Simulation summary

With HSE, we obtain for Ta3Ru4Cu (space group Pmmm) (+4.5% uniaxial strain along [001]) (remark: without LO-TO splitting) a highest zone-center phonon frequency of 235 cm⁻¹.
Calculations on Ag<sub>2</sub>AuTlTiSe<sub>4</sub> (space group P-42m) (using the Ag<sub>2</sub>AuTlTiS<sub>4</sub> cell parameters) with HSE12 (remark: without LO-TO splitting) yield a highest zone-center phonon frequency of 333 cm⁻¹.
With HSE, we obtain for Cs3TaS4 (space group I-43m) (remark: without LO-TO splitting) a highest zone-center phonon frequency of 432 cm⁻¹.
Calculations on VSn2Se4Te2 (space group C2/m) (on the lattice of VPt2Se4Te2) with r2SCAN+rVV10 (remark: without LO-TO splitting) yield a highest zone-center phonon frequency of 265 cm⁻¹.
With DFT-LDA, we obtain for CdZr<sub>2</sub>Al (space group P4/mmm) (remark: without LO-TO splitting) a highest zone-center phonon frequency of 315 cm⁻¹.
Calculations on Ca2SeTe (space group P-6m2) with r²SCAN (remark: without LO-TO splitting) yield a highest zone-center phonon frequency of 219 cm⁻¹.
With r²SCAN, we obtain for EuRhSi (space group P4/nmm) (remark: without LO-TO splitting) a highest zone-center phonon frequency of 343 cm⁻¹.
With GGA-PBEsol, we obtain for RuCuP (space group F-43m) (on the lattice of RuPdP) (remark: without LO-TO splitting) a highest zone-center phonon frequency of 322 cm⁻¹.
Calculations on NaRa<sub>2</sub>O<sub>6</sub>Br (space group Fm-3m) ((001) plane strained biaxially by -1.5%, remaining dimensions unchanged) with GGA-PBEsol (remark: without LO-TO splitting) yield a highest zone-center phonon frequency of 641 cm⁻¹.
With r2SCAN+D3(BJ), we obtain for CaTiO3 (space group R3c) (remark: without LO-TO splitting) a highest zone-center phonon frequency of 842 cm⁻¹.
With PET-OMAD-S+D3(BJ) (machine-learned potential), we obtain for In<sub>3</sub>GaP<sub>3</sub>As (space group Pm) (-2.25% equibiaxial strain in (001)) (remark: without LO-TO splitting) a highest zone-center phonon frequency of 366 cm⁻¹.
Calculations on Be<sub>2</sub>Zn (space group Fd-3m) with GGA-PBEsol (remark: without LO-TO splitting) yield a highest zone-center phonon frequency of 775 cm⁻¹.